First-principles data

compound & theory & net change in energy since the start [eV] \\
\hline
Si: silicon with 1 F and 2 Si added, structure 17980e & DFT-r2SCAN & -0.08 \\